Calculated properties

Within r2SCAN meta-GGA, Ag5Zn6 (space group Immm) is found to have a ρλ product along the least favorable axis of 13.2 ×10⁻¹⁶ Ω m².

Within r2SCAN meta-GGA, Cu8ZnAl4 (space group Pmm2) is found to have a ρλ product along the least favorable axis of 17.3 ×10⁻¹⁶ Ω m².

Within r2SCAN meta-GGA, Ca6IrAu2 (space group P21/c) is found to have a ρλ product along the least favorable axis of 57.1 ×10⁻¹⁶ Ω m².

Within r2SCAN meta-GGA, MgWRh2 (space group P4/mmm) is found to have a ρλ product along the least favorable axis of 8.27 ×10⁻¹⁶ Ω m².

Within r2SCAN meta-GGA, SrMg6Sn2 (space group P4/mmm) is found to have a ρλ product along the least favorable axis of 20.9 ×10⁻¹⁶ Ω m².

Pd4CuAu (space group P4/mmm) was studied in r2SCAN meta-GGA, where its ρλ product along the least favorable axis equals 10.2 ×10⁻¹⁶ Ω m².

Within r2SCAN meta-GGA, Ni7Pt5 (space group C2/m) is found to have a ρλ product along the least favorable axis of 15.7 ×10⁻¹⁶ Ω m² and a spin polarisation of the current of 42 %.

HfZr2Ru3 (space group P4/mmm) was studied in r2SCAN meta-GGA, where its ρλ product along the least favorable axis equals 19.8 ×10⁻¹⁶ Ω m².

Ca2Pd4AlGe3 (space group P-4m2) was studied in r2SCAN meta-GGA, where its ρλ product along the least favorable axis equals 23.4 ×10⁻¹⁶ Ω m².

Within r2SCAN meta-GGA, Sc2ZrOs3Si3 (space group Amm2) is found to have a ρλ product along the least favorable axis of 85.9 ×10⁻¹⁶ Ω m² and a spin polarisation of the current of 10 %.

CaPdAs (space group P63/mmc) was studied in r2SCAN meta-GGA, where its ρλ product along the least favorable axis equals 25.6 ×10⁻¹⁶ Ω m².

Within r2SCAN meta-GGA, V3Fe4Zn (space group R-3m) is found to have a ρλ product along the least favorable axis of 14.7 ×10⁻¹⁶ Ω m² and a spin polarisation of the current of 39 %.

Yb2RhOsO6 (space group C2/m) was studied in r2SCAN meta-GGA, where its ρλ product along the least favorable axis equals 107 ×10⁻¹⁶ Ω m² and its spin polarisation of the current equals -100 %.

Within r2SCAN meta-GGA, HfNiB3 (space group Cmcm) is found to have a ρλ product along the least favorable axis of 37.4 ×10⁻¹⁶ Ω m².

Sr4Zn2In (space group R-3m) was studied in r2SCAN meta-GGA, where its ρλ product along the least favorable axis equals 28.4 ×10⁻¹⁶ Ω m².

Within r2SCAN meta-GGA, AgRuO3 (space group Pmmm) is found to have a ρλ product along the least favorable axis of 20.6 ×10⁻¹⁶ Ω m².

Within r2SCAN meta-GGA, Au3Zn2In2 (space group C2/m) is found to have a ρλ product along the least favorable axis of 13.4 ×10⁻¹⁶ Ω m².

Y8C3NS4 (space group R-3m) was studied in r2SCAN meta-GGA, where its ρλ product along the least favorable axis equals 38.6 ×10⁻¹⁶ Ω m².

Ir2Cu3 (space group R-3m) was studied in r2SCAN meta-GGA, where its ρλ product along the least favorable axis equals 10.6 ×10⁻¹⁶ Ω m².

YCo3Zn2 (space group P6/mmm) was studied in r2SCAN meta-GGA, where its ρλ product along the least favorable axis equals 22.8 ×10⁻¹⁶ Ω m² and its spin polarisation of the current equals 57 %.

PdGa2Al (space group Cmcm) was studied in r2SCAN meta-GGA, where its ρλ product along the least favorable axis equals 17.5 ×10⁻¹⁶ Ω m².

Within r2SCAN meta-GGA, Ba2Ca2Mg15 (space group R-3m) is found to have a ρλ product along the least favorable axis of 22.7 ×10⁻¹⁶ Ω m².

Within r2SCAN meta-GGA, Sr3Zn4Ge2 (space group C2/m) is found to have a ρλ product along the least favorable axis of 38.0 ×10⁻¹⁶ Ω m².

Within r2SCAN meta-GGA, YZnIn (space group Imm2) is found to have a ρλ product along the least favorable axis of 36.9 ×10⁻¹⁶ Ω m².

Within r2SCAN meta-GGA, Th2Tl (space group I4/mcm) is found to have a ρλ product along the least favorable axis of 22.3 ×10⁻¹⁶ Ω m².

Within r2SCAN meta-GGA, Y6Zn5Si (space group Cmmm) is found to have a ρλ product along the least favorable axis of 27.2 ×10⁻¹⁶ Ω m².

Within r2SCAN meta-GGA, Sr2Pd7Al12 (space group P-6) is found to have a ρλ product along the least favorable axis of 34.8 ×10⁻¹⁶ Ω m².

Hf3IrPd2Al3 (space group P-62m) was studied in r2SCAN meta-GGA, where its ρλ product along the least favorable axis equals 41.7 ×10⁻¹⁶ Ω m².

Within r2SCAN+rVV10, Ta2WS6 (space group C2/m) is found to have a ρλ product along the least favorable axis of 135 ×10⁻¹⁶ Ω m².

Within r2SCAN meta-GGA, La2Ir2Al3 (space group C2/m) is found to have a ρλ product along the least favorable axis of 30.3 ×10⁻¹⁶ Ω m².

Within r2SCAN meta-GGA, Sc3Fe (space group Cmcm) is found to have a ρλ product along the least favorable axis of 57.4 ×10⁻¹⁶ Ω m².

Within r2SCAN meta-GGA, NiInZrS3 (space group P21/m) is found to have a ρλ product along the least favorable axis of 312 ×10⁻¹⁶ Ω m².